* Cd1 Dy2 Pd2 [P4/mbm]: rMS-RPBEl net magnetic moment μ 1.90 Bohr magnetons per atom
* Fe7Ni2, (0001) film, about 7 Å thick ({111} on the underlying cubic axes), with Co for the outermost Fe: LDA net magnetic moment μ 1.96 Bohr magnetons per atom
* Co1 Ga1 Mn1 Nb1 [F-43m], (110) face, film 10.4 angstroms in thickness: PBEsol net magnetic moment μ 0.36 Bohr magnetons per atom
* RhCo4Pt3 [C2/m]: GAM net magnetic moment μ 1.21 Bohr magnetons per atom
* cubic UN: LDA net magnetic moment μ 0.47 Bohr magnetons per atom
* Fe2 Rh1 Ti1 [F-43m], (110) face, film 8.3 angstroms in thickness: vdW-DF (remark: doubtful) net magnetic moment μ 1.11 Bohr magnetons per atom
* Eu1 Hg1 Pb1 [P63mc]: PBEsol+SOC net magnetic moment μ 2.32 Bohr magnetons per atom
* Co1 Mg1 Sc2 [P4/mmm]: WC net magnetic moment μ 0.13 Bohr magnetons per atom
* Al1 Co1 Mn2 [P4mm]: r²SCAN (remark: doubtful: a reported test of magnetic order or of stability may not show what is said of it) net magnetic moment μ 1.94 Bohr magnetons per atom [measured: Al1 Co1 Mn2 (inverse Heusler, F-43m): saturation moment per atom 0.5 μB]
* Co4 Ni1 Ti1 [F-43m]: r²SCAN (remark: doubtful) net magnetic moment μ 1.05 Bohr magnetons per atom
* Fe1 V2 W1 [Fm-3m], (110) face, film 6.2 angstroms in thickness: PBEsol (remark: doubtful) net magnetic moment μ 0.16 Bohr magnetons per atom
* Co1 F6 Pt1 [R-3], (10-10) face, film 4.3 angstroms in thickness: PBEsol net magnetic moment μ 0.52 Bohr magnetons per atom
* Co1 Mo1 Ti2 [P4/mmm]: LDA (VWN) net magnetic moment μ 0.00 Bohr magnetons per atom
* Co4 Ge6 Mn1 [I-42m], (001) face, film 4.3 angstroms in thickness: PBEsol+SOC net magnetic moment μ 0.32 Bohr magnetons per atom
* Al1 Co1 Y2 [P4/mmm]: PBEsol+SOC net magnetic moment μ 0.16 Bohr magnetons per atom
* Er1 I1 Se1 [Pmmn]: HSE06+D3(BJ) (remark: not the ground state) net magnetic moment μ 1.00 Bohr magnetons per atom
* Fe, (0001)-cut slab, roughly 8 angstroms thick: LDA+SOC net magnetic moment μ 0.31 Bohr magnetons per atom
* Ag2 Cr2 Mn1 S6 [C2/m], (010) face, film 10.2 angstroms in thickness: r²SCAN net magnetic moment μ 0.82 Bohr magnetons per atom
* Hf2 Te6 V1 [C2/m], two-dimensional crystal, 2-layer stack: PBEsol net magnetic moment μ 0.18 Bohr magnetons per atom
* As2 Co2 Cu1 O8 [P-1], (001) face, film 18.7 angstroms in thickness: HISS net magnetic moment μ 0.54 Bohr magnetons per atom
* Al1 Co2 Ni1 Pt2 [C2/m], (010) face, film 7.4 angstroms in thickness: r2SCAN+rVV10 net magnetic moment μ 0.81 Bohr magnetons per atom
* Cr1 F6 Ge2 [P-1]: HSE06+SOC net magnetic moment μ 0.44 Bohr magnetons per atom
* Co6 Pd1 [I4/mmm], (100) face, film 3.8 angstroms in thickness: r2SCAN+rVV10 net magnetic moment μ 1.76 Bohr magnetons per atom
* Fe3 Ni1 Pt2 [C2/m], (010) face, film 7.9 angstroms in thickness: HSE06 net magnetic moment μ 1.90 Bohr magnetons per atom